Computed values

We ran OFR2 on Mn2FeSi (No. 216) (remark: doubtful) and found that its ΔHf is -0.4 eV per atom.
We ran r2SCAN+D3(BJ) on Ge8H19AlCl2N2 (P21) and found that its ΔHf is -0.1 eV per atom.